[RPBE on r²SCAN+rVV10 geometries] short-circuited capacitor of tetragonal P4mm PbZr0.5Ti0.5O3(001) with VN(001) electrodes, 17 cation planes thick, ending in PbO, ordered alloy, rock-salt VN strained to fit the film, abrupt single-domain model (remark: the same calculation in r2SCAN+rVV10 missed its lab check; carriers spilled into the film in r2SCAN+rVV10, so barriers and fields reflect a pinned band edge, not the interface; includes any change in the interface's bonding): n-type SBH difference between polarization states (away from minus toward the electrode) = -0.56 eV
[r²SCAN on HSE06 geometries] monoclinic zirconia in P21/c, monoclinic, gold-on-zirconium substitution, charge +2, spin 1/2, about C1 symmetry, nucleus: O with 4 Zr at 2.16 to 2.28 Å, 2.54 Å from the atom with the most spin (remark: in a test radical the isotropic part was over 25% off the all-electron value): ¹⁷O isotropic hyperfine coupling constant = -7.90 MHz, anisotropic ¹⁷O hyperfine coupling constant b (A∥ = a + 2b) = -6.19 MHz
[PBEsol on r²SCAN+rVV10 geometries] unsupported 8-cation-layer HfO2 (011) slab cleaved from the centrosymmetric orthorhombic Pbcn phase, indexing cell 4.9 Å × 5.7 Å × 5.2 Å, H2O uptake of 2 per 38 Å² per side (remark: the same calculation in r2SCAN+rVV10 missed its lab check): surface energy γ (mean of both faces, relative to the crystal and free H2O at 0 K) = 0.33 J m-2, E_ads per H2O on the clean slab (negative if exothermic) = -1.618 eV
[PBEsol on r²SCAN geometries] Ni2Al3 intermetallic in P-3m1, trigonal, bismuth diffusion by exchange with a vacancy, on the Al sublattice, in a pair with one Al vacancy (remark: not checked against measurements; an upper bound; activation energies built on it missed their lab check): activation energy for migration within the (001) plane = 1.77 eV, upper bound on the 3D migration barrier = 2.41 eV, maximum saddle-point energy of the dopant-moving jumps, with the lowest dopant–vacancy pair as zero = 0.93 eV
[r²SCAN+rVV10] β-ZrF4(100) with one added ZrF4 unit, added Zr atom (originally bonded to 6 F) carrying 2 acnac (the surface has 2 F fewer; acnac = 4-iminopent-2-en-2-olate), 1.54 nm² cell: Zr Bader charge = 2.72 e, total ligand charge from Bader analysis = -1.00 e, outward relaxation of the Zr atom = 0.42 Å, shortest bond length between the Zr atom and the surface = 2.10 Å, number of unbroken bonds between the Zr atom and the surface = 3
[HSE06 hybrid DFT] tetragonal barium titanate in P4mm, tetragonal, iridium-on-barium substitution, each chemical potential set to the energy per atom of the pure element (remark: the perfect host is probably unstable at 0 K; a hybrid suits this metal reservoir poorly; not checked against measurements): midgap formation energy = 7.50 eV, favoured charge state with the Fermi energy at the middle of the band gap = 1 e, formation energy E_f of the defect with charge +4 for a Fermi level at the top of the valence band = 2.72 eV, formation energy E_f of the defect with charge +3 for a Fermi level at the top of the valence band = 3.44 eV, formation energy E_f of the defect with charge +2 for a Fermi level at the top of the valence band = 4.52 eV, formation energy E_f of the defect with charge +1 for a Fermi level at the top of the valence band = 5.83 eV
[PBEsol ΔSCF on HSE06+D3(BJ) geometries] a-HfO2/1L-WS2 heterostructure, O atom (bonded to 2 Hf at 1.97 to 1.98 Å with an angle of 102°; 0.0 Å from the defect's centre; 1.2 Å into the amorphous HfO2 from the interface) at an O dangling bond (backed by two Hf) (charge -1; 1.2 Å into the amorphous HfO2 from the interface) in a stack (remark: atoms' shifts narrowly missed their lab check; one small model of the interface): EB − ⟨EB⟩ for O 1s (average taken inside the amorphous HfO2 without the defect) = -1.50 eV, ΔE_init(O 1s) relative to the mean binding energy inside defect-free a-HfO2 = -1.26 eV, screening contribution to the O 1s binding-energy shift with respect to the average inside the a-HfO2 without the defect = -0.24 eV
[LAK on r²SCAN geometries] heavily H-doped ZnO (P6₃mc) at a doping level of 5.9×10²⁰ cm⁻³ (1.39% of O replaced), periodic dopants in the neutral charge state, lattice vectors of the r2SCAN-relaxed undoped host, spin-orbit effects omitted (remark: not checked against measurements): ratio of free-electron concentration to dopant concentration = 1
[HISS] θ-alumina in C2/m, monoclinic, hafnium-on-aluminum substitution, 6-fold O-coordinated Al site, mean distance 1.93 Å, total magnetic moment 0 μB for q = +1 and 1 μB for q = 0 (remark: such values missed their lab check): lattice relaxation energy in charge state +1, starting from the relaxed structure of charge state 0 = 1.64 eV, Huang–Rhys factor in charge state +1, starting from the geometry of charge state 0 = 36, effective vibrational quantum ħΩ at charge +1 along the generalized coordinate Q between charge states +1 and 0 = 39 meV, lattice relaxation energy in charge state 0, starting from the relaxed structure of charge state +1 = 1.33 eV, Huang–Rhys factor in charge state 0, starting from the geometry of charge state +1 = 29, effective vibrational quantum ħΩ at charge 0 along the generalized coordinate Q between charge states +1 and 0 = 37 meV
[rev-vdW-DF2//r²SCAN+rVV10] GaN(10-10) surface with one OH on every surface Ga atom and one H on every surface N atom, etch step *NH + HF(g) → F (on 1 Ga) + *NH-H (HF splitting its H-F bond), cell area 0.99 nm² (remark: not checked against measurements): E_act (adsorbed reactants → TS) = 1.81 eV, transition-state energy relative to the separated reactants = 1.03 eV, activation energy of the reverse reaction = 0.23 eV
[HSE06 hybrid DFT] Al-site Zn near the a-Al2O3/a-In3GaZn2O8 interface, 5.2 Å into the amorphous Al2O3 from interface 1, at a site bonded to 5 O, Fermi level at the VBM of amorphous In3GaZn2O8, against hcp Zn and fcc Al (remark: one site in one model; a hybrid's energy for a metal is a doubtful reference; not checked against measurements): formation energy of the defect with charge q = 0 = 6.41 eV, formation energy of the defect with charge q = -1 = 7.17 eV
[DFT (PBEsol)] bare Ir(111) surface, band of the Ir-C stretch of CH2 bonded to C and Ir (one mode per cell) at the reacting site before the step Et* + H* → C2H6 (earlier: C2H6 dissociates at a bond to H), 1.0 nm² surface cell (remark: such values missed their lab check in r2SCAN+rVV10): harmonic frequency = 478 cm⁻¹